{"formula": "underdense amorphous InGaZnO4 of density 5.53 g/cm³", "case": "In atom (with a share of the trapped electrons; neighbours O at 2.09, 2.23, 2.31 and 2.42 Å; nearest metal Zn at 2.79 Å; 1.69 Å from the defect) at an O vacancy holding one H (charge -1; as H on metal; the missing O was bonded to 2 In and 1 Zn; nearest metals Zn at 1.7 Å, In at 1.7 Å, In at 2.3 Å, Zn at 3.2 Å and In at 3.3 Å)", "xc": "LAK on r2SCAN geometries", "remark": "such values missed their lab check, which had only other elements; a learned potential made the glass; metals trap two of the electrons, and in HSE06 such forms are almost never as stable as charge +1", "¹¹⁵In NQCC (C_Q) [MHz]": -240, "EFG asymmetry parameter η": 0.60}